DFT results

* Sr3ScCrO6 in R-3c: MACE-MPA-0+D3(BJ) (machine-learned potential) (remark: not the ground state) GH 64.88 GPa, Hill Young's modulus EH 163.1 GPa, elastic stiffness constant C11 191.1 GPa, elastic stiffness constant C12 72.22 GPa, elastic stiffness constant C13 51.49 GPa, elastic stiffness constant C33 279.0 GPa